crystal  system  method  remark  result
α-cristobalite SiO2(101) with 4.9 Q³ silanols/nm²  Hf atom (in C8H20HfN2; bonded to 2 N, and to 2 O of the surface) of the adsorbed product of the step O-Hf(NEt2)3* + H → O-Hf(NEt2)2* + HNEt2 (earlier: Hf(NEt2)4 binds at O-H and loses NEt2 as HNEt2), adsorbed at an areal density of 0.61/nm²  PBEsol ΔSCF on r2SCAN+rVV10 geometries  its lab check passed, but had no case like this; its calibration, in a metal, may not carry over; the product may have lower forms; about the mean of a spin-split line; less sure for a transition metal in a compound  core-level Hf 4f7/2 binding energy (from the vacuum level of the adsorbate-free surface, calibrated to one measured line) 20.33 eV
Ti(OH)3Br + H2O → Ti(OH)4 + HBr (gas-phase protonolysis)  -  r2SCAN-D4//ωB97X-D3(BJ)  the same calculation in ωB97M-V missed its lab check on activation energies; the saddle lies below the separated products  activation enthalpy at 298 K (from separated reactants, singlet path) 2.2 kJ/mol